Simulation summary

Compound	Space group	Case	Functional	Remark	Result
Sn3Ge6SeS5Te3	P31m	-	PBE	-	alloy formation enthalpy from the P3m1 parent compounds SnGe2Se2Te and SnGe2S2Te -1.854 meV per atom
NaLiTa2O6	R3	neutral Li vacancy, 40-atom cell, from the pure elements	MACE-MPA-0 (machine-learned potential)	-	formation enthalpy 3.42 eV
vanadium(IV) oxide(R)	-	(100)-oriented surface, 4.6 Å film	PBEsol	doubtful	density of states within about 0.2 eV of the Fermi energy 0.985 states/eV per atom
Au2O3 (gold sesquioxide)	Fdd2	(010)-oriented surface, 12.8 Å film	r²SCAN	-	electron affinity 6.28 eV
C1 Hf2 N3 Ti2	R3m	substitutional zirconium impurity at the hafnium site (Zr(Hf)) (next to 6 N), 12.5% Zr	PBE	-	density of states within about 0.4 eV of the Fermi energy 0.336 states/eV per atom
In2Ga2P3As	Cmm2	-	MACE-MPA-0 (machine-learned potential)	-	cell volume per atom 24.4 Å³/atom
ordered Mg0.5Zn0.5O	Pmn21	neutral vacancy on the zinc sublattice (V(Zn)), under +0.8% of biaxial strain in the (001) plane ({0001} on the underlying hexagonal axes), 32-atom cell, from the pure elements	PET-OMat-S (machine-learned potential)	-	formation enthalpy 5.67 eV
WS2 (tungsten(IV) sulfide)	-	neutral vacancy on the sulfur sublattice (V(S)) in a sheet, 36-atom cell	PBE	-	thickness between the outermost atoms 3.264 Å; average displacement of first-nearest-neighbor atoms away from the defect site -0.021 Å; maximum displacement of a host atom from its unrelaxed position 0.094 Å